hybrid DFT (HSE06) run on Ge5SSe3Te(11-20) surface (space group R3m), 7.9 Å film finished: calculated direct gap E_g,dir = 1.430 eV
HISS run on La2GeI2 (space group R-3m) finished: calculated energy band gap = 0.84 eV
DFT (PBEsol) run on Sn3WS5Se3 (space group Cm), arsenic atom occupying a sulfur lattice site (AsS) (site 1 of 3), 1 in 10 (remark: doubtful: the cell isn't fully relaxed) finished: ΔE_sub = 1.52 eV
SevenNet-l3i5 (machine-learned potential) run on Cs2ZnCl4F (space group P4/mmm) finished: mean atomic volume = 32.4 Å³/atom
r2SCAN+rVV10 run on Rh3Se8 (space group R-3), Ni substituting for Rh, 1 in 9 finished: DOS within ~0.4 eV of E_F = 0.266 states/eV per atom, spin polarisation near the Fermi level = -8.40 %, total spin moment per cell = 1.675 Bohr magnetons, largest local magnetic moment (spin contribution) = 1.100 Bohr magnetons
DFT (r2SCAN) run on delafossite copper aluminum oxide (space group R-3m), nickel atom occupying an aluminum lattice site (NiAl), 1 in 7 finished: ΔE_sub = 5.28 eV
DFT (r2SCAN) run on BeCd4STe4 (space group Cm) finished: mean atomic volume = 30.6 Å³/atom
mTASK run on SmPtSi (space group I41md) finished: net magnetization = 1.89 Bohr magnetons per atom
DFT (PBEsol) run on Hf6Zr2C4N (space group C2/m) finished: ΔE_f = -0.98 eV/atom
hybrid DFT (HSE06) run on YSrF5 (space group C2/c), titanium atom occupying an yttrium lattice site (TiY), 1 in 4 finished: calculated maximum gap around the Fermi energy = 3.866 eV, calculated energy separation between the highest filled and lowest empty states = 3.836 eV, total spin moment per cell = 1 Bohr magnetons, largest local magnetic moment (spin contribution) = 0.828 Bohr magnetons
HSEsol run on RbScHgBr6 (space group P312) finished: electron effective mass = 0.68 m_e
DFT (PBEsol) run on NiPt4Fe4(110) surface (space group I4/mmm), 11.4 Å film finished: mean nearest-neighbor separation = 2.598 Å, vertical distance between the film's topmost and bottommost nuclei = 9.529 Å, minimum distance between any two atoms = 2.585 Å
hybrid DFT (HSE06) run on La2SrO4 (space group Cmcm), barium atom occupying a lanthanum lattice site (BaLa), 25% Ba finished: calculated maximum gap around the Fermi energy = 2.611 eV, calculated energy separation between the highest filled and lowest empty states = 1.282 eV, total spin moment per cell = 1 Bohr magnetons, largest local magnetic moment (spin contribution) = 0.556 Bohr magnetons
DFT (r2SCAN) run on YBO2Se (space group Cmc21), (100) surface, 11.2 Å film finished: surface energy = 0.46 J m⁻²
DFT (PBEsol) run on TiZrThO6 (space group Cm) finished: B_0 = 149 GPa
hybrid DFT (HSE06) run on K2P3 (space group Fddd), neutral potassium-site vacancy (VK) (10-fold site), 40-atom cell finished: calculated maximum gap around the Fermi energy = 1.317 eV, total spin moment per cell = 1 Bohr magnetons, largest local magnetic moment (spin contribution) = 0.080 Bohr magnetons
SOGGA run on NbZr2CN2(10-10) surface (space group P-3m1), 11.1 Å film finished: workfunction = 3.33 eV
SevenNet-0 (machine-learned potential) run on SnY2La2GeO (space group Cmcm) finished: isotropic shear modulus μ (Hill approximation) = 17.56 GPa, VRH Young's modulus = 48.45 GPa, Γ-point frequency of the computational cell's topmost phonon branch = 289.6 cm^-1, formation energy referenced to the I4/mmm phases of La2Y2Sn2O and La2Y2Ge2O = -1.708 meV/atom, Poisson's ratio ν_H in the Hill approximation = 0.380, polycrystalline longitudinal elastic wave velocity v_l = 3.870 km s⁻¹
PET-OMat-S (machine-learned potential) run on CuTiGeSi (space group P4/nmm) finished: B_0 = 123 GPa
PET-OMAD-S (machine-learned potential) run on LiCNS (space group Pnma), tellurium atom occupying a sulfur lattice site (TeS), 1 in 16 finished: ΔE_sub = 1.52 eV
vdW-DF2 run on zinc blende indium nitride, phosphorus atom occupying a nitrogen lattice site (PN), 1 in 16 finished: ΔE_sub = 0.19 eV
MACE-MPA-0 (machine-learned potential) run on Cu2Ag3 (space group I4/mmm) (remark: without LO-TO splitting) finished: maximum zone-center phonon frequency (no LO-TO splitting) = 190 cm^-1
hybrid DFT (HSE06) run on Li2O (space group Pnma), (001) surface, 14.6 Å film finished: surface energy = 0.62 J m⁻²
DFT-LDA run on V8N(100) surface (space group P4_2/mnm), 17.2 Å film finished: DOS within ~0.2 eV of E_F = 1.085 states/eV per atom